DFT results

K-site Na (site 4 of 4) in potassium orthostannate (K4SnO4) [P-1] (site fraction 1/16) was studied in PBEsol, where its energy of substitution equals 0.19 eV.

Within HSE06, neutral antisite W on the Sc sublattice in WScRa2O6 [Fm-3m] (40-atom cell, chemical potentials of the pure elements) (remark: doubtful: it includes the strain energy of another functional's geometry) is found to have a formation enthalpy of 6.37 eV.

Ta-site Cu in tantalum disulphide (TaS2) [R-3m] (site fraction 1/8) was studied in HSE06 (remark: doubtful: it includes the strain energy of another functional's geometry), where its energy of substitution equals 3.44 eV.

Within LDA, a Ga2CuPd3(110) slab [P4/mmm] (4.4-Å-thick slab) (remark: doubtful) is found to have a workfunction of 4.93 eV.